Q: What does DFT-PBE give for Ni in Fm-3m (spins alternating (111) planes)?
A: The density is 8.994 g/cm³ and the mean distance to the nearest neighbour is 2.481 Å.
In the lab, Ni (Fm-3m) shows a density of 8.9 g/cm³ (fibre).

Q: What does DFT-PBEsol give for intermetallic ScTaFe2 in Fm-3m, cubic?
A: The density is 10.10 g/cm³, the mean distance to the nearest neighbour is 2.622 Å, the lattice constant a is 6.055 Å and the mean distance from the Sc site to its 8 nearest neighbours is 2.622 Å.

Task: estimate the DFT-PBE result for zirconium orthosilicate in R-3m, rhombohedral.
Answer: density 2.216 g/cm³, mean distance to the nearest neighbour 1.756 Å, lattice constant a 5.547 Å, lattice constant c 30.93 Å and mean distance from the Zr site to its 4 nearest neighbours 1.933 Å
Experiment gives ZrSiO4 (phase not stated) a density of 4.6 g/cm³ (293 K).

Task: estimate the DFT-PBEsol result for hexagonal close-packed potassium metal.
Answer: density 0.938 g/cm³
Measurements on K (bcc, Im-3m) find a density of 0.86 g/cm³.

Task: estimate the DFT-PBEsol result for ordered Sb2.5PAs2.5Al in R3m, rhombohedral.
Answer: density 4.492 g/cm³, mean distance to the nearest neighbour 2.580 Å, lattice constant a 3.882 Å, lattice constant c 93.42 Å and mean distance from the Sb site to its 4 nearest neighbours 2.860 Å

Q: What does DFT-PBEsol give for TeSe in P1, triclinic (P1-type order, 33% pairs of dissimilar atoms)?
A: The density is 6.143 g/cm³, the mean distance to the nearest neighbour is 2.620 Å, the lattice constant a is 4.183 Å, the lattice constant b is 6.921 Å and the lattice constant c is 6.928 Å.

Task: estimate the DFT-PBEsol result for ordered Sc0.25Ga0.25Al0.5N in P2/m, monoclinic.
Answer: density 5.001 g/cm³, mean distance to the nearest neighbour 2.064 Å, lattice constant a 5.118 Å, lattice constant b 2.987 Å, lattice constant c 5.168 Å and β of the conventional cell 109.2 °

Task: estimate the DFT-PBEsol result for ordered PbS0.4Se0.4Te0.2 in I4mm, tetragonal.
Answer: density 8.065 g/cm³, mean distance to the nearest neighbour 2.921 Å, lattice constant a 4.314 Å, lattice constant c 30.67 Å and mean distance from the Pb site to its first shell of neighbours 3.047 Å